Simulation summary

Crystal & Space group & Case & Method & Remark & Result \\
\hline
NaCu$_2$S$_2$(0001) surface & P$\bar{3}$m1 & slab: large & RPBE & - & Cl adsorption energy (RPBE) 0.85 eV \\
Y$_3$Mg$_2$Tl(10$\bar{1}$2) surface & P$\bar{3}$m1 & - & RPBE & - & Cl adsorption energy (RPBE) -2.632 eV \\
Mg$_3$Rh$_3$Ga(001) surface & I4mm & - & RPBE & - & Cl adsorption energy (RPBE) -1.69 eV \\
kusachiite (Bi$_2$CuO$_4$) & - & (001)-oriented surface & RPBE & relaxed again to a volume 9% larger than its try's & Cl adsorption energy (RPBE) 0.00 eV \\
YMg$_3$Ga$_2$(100) surface & Immm & slab: large & RPBE & - & Cl adsorption energy (RPBE) -2.657 eV \\
Ti$_2$AlSb$_3$(001) surface & P$\bar{4}$m2 & - & RPBE & - & Cl adsorption energy (RPBE) -0.396 eV \\
ThCo$_2$Al$_5$(103) surface & Immm & - & RPBE & - & Cl adsorption energy (RPBE) -1.496 eV \\
CsCl-type RuAl(110) surface & - & - & RPBE & - & Cl adsorption energy (RPBE) -0.986 eV \\
ZrTiZn$_2$(110) surface & P4/mmm & slab: large & RPBE & - & Cl adsorption energy (RPBE) -2.217 eV \\
Ti$_8$C$_4$N$_3$ & C2/m & - & RPBE & - & Cl adsorption energy (RPBE) -2.146 eV \\
FeRhAl$_2$(111) surface & P4/mmm & - & RPBE & - & Cl adsorption energy (RPBE) -0.851 eV \\
TiFeCo4Si2 & P4/mmm & (100) surface, slab: large & RPBE & - & Cl adsorption energy (RPBE) -1.69 eV \\
ZrCu5Al7 & Imm2 & (001) surface & RPBE & - & Cl adsorption energy (RPBE) -1.394 eV \\
Mg$_5$AgGa$_2$ & I4/mcm & slab: large & RPBE & - & Cl adsorption energy (RPBE) -1.882 eV \\
Mg$_4$NiPb(011) surface & Immm & - & RPBE & - & Cl adsorption energy (RPBE) -2.00 eV; energy of adsorption of OH (GGA-RPBE) -1.52 eV; DFT-RPBE adsorption energy of atomic chlorine minus that of OH -0.483 eV \\
Ti$_3$Cu$_4$Al$_2$(11$\bar{2}$0) surface & P$\bar{3}$m1 & - & RPBE & - & Cl adsorption energy (RPBE) -1.977 eV \\
FeNiSi(101) surface & Pnma & slab: large & RPBE & - & Cl adsorption energy (RPBE) -1.03 eV; energy of adsorption of OH (GGA-RPBE) -0.09 eV; DFT-RPBE adsorption energy of atomic chlorine minus that of OH -0.938 eV \\
LiCu$_2$S$_2$(10$\bar{1}$1) surface & P$\bar{3}$m1 & slab: large & RPBE & - & Cl adsorption energy (RPBE) 0.35 eV \\
SrIrO$_4$(111) surface & C2/c & - & RPBE & - & Cl adsorption energy (RPBE) 0.26 eV \\
TiNbGa(11$\bar{2}$0) surface & P6$_3$/mmc & slab: large & RPBE & - & Cl adsorption energy (RPBE) -2.32 eV \\
Ti$_6$C$_5$(131) surface & C2/m & - & RPBE & - & Cl adsorption energy (RPBE) -2.234 eV \\
CaMgGa3 & I-4m2 & (112) surface & RPBE & - & Cl adsorption energy (RPBE) -1.687 eV \\